Simulation summary

Q: What does DFT (PBEsol) give for Zn₂Sc₆O (space group Fm-3m)?
A: The bulk modulus is 82 GPa.

Task: estimate the DFT (PBEsol) result for K₄Na₃AgO₄ (space group I-42m).
Answer: bulk modulus 43 GPa

Q: What does MACE-MPA-0 (machine-learned potential) give for Ta₅Ru₃ (space group P4/mmm) (remark: doubtful: the cell is unstable against strain in DFT)?
A: The bulk modulus is 260 GPa.

Task: estimate the DFT (PBEsol) result for Sc₂O₂Te (space group P-3m1).
Answer: bulk modulus 120 GPa

Task: estimate the DFT (PBEsol) result for ZnIn2HfO6 (space group R3).
Answer: bulk modulus 162 GPa

Q: What does HSE06 hybrid DFT give for BaCa₂Zn₂ (space group Cmmm)?
A: The bulk modulus is 21 GPa.

Q: What does PET-OMat-S (machine-learned potential) give for Pt₂CdGa₂ (space group P-3m1)?
A: The bulk modulus is 115 GPa.

Q: What does MACE-MPA-0 (machine-learned potential) give for ordered Zr₂CTe₀.₅Se₀.₅ (space group P-6m2)?
A: The bulk modulus is 150 GPa.

Q: What does DFT (PBEsol) give for Ag₂AlBTe₂Se₂ (space group C2)?
A: The bulk modulus is 61 GPa.

Task: estimate the DFT (PBEsol) result for Sb₆WO₁₂ (space group R-3).
Answer: bulk modulus 33 GPa

Task: estimate the HSE06 hybrid DFT result for HfTiMoCu (space group F-43m).
Answer: bulk modulus 157 GPa

Task: estimate the DFT-LDA result for KNa₂As (space group Fm-3m).
Answer: bulk modulus 26 GPa